- dried amorphous SiO2, with strained, exposed Si and 1.4 free OH per nm², N atom (in C9H17N2Zr; bonded to 2 C and Zr; N-C 1.44 to 1.46 Å, N-Zr 2.05 Å) of reacted ZrCp(NMe2)3 (split into C9H17N2Zr (on O) and C2H6N (on Si)), coverage 0.69 per nm²: HSE06 ΔSCF on r2SCAN+rVV10 geometries (remark: its lab check passed, but had no case like this; one small patch, and a learned potential made the glass; the surface is metastable, as it has a lower form; other products may be lower) E_B(N 1s) (adsorbate-free surface E_vac = 0, calibrated to one experimental line) 403.23 eV
- diamond cubic elemental silicon (Fd-3m, cubic), niobium at a substitutional site, most stable configuration of each charge state: DD-r2SCAN (+/0) CTL above the VBM 0.34 eV, pressure coefficient of the energy separation from the VBM up to the (+1/0) level 59 meV/GPa, pressure coefficient of E_C − ε(+1/0) -76 meV/GPa; vs observed: Si (Fd-3m): defect level below the conduction band 0.62 eV (for Nb, donor, Nb implanted, junction space-charge techniques)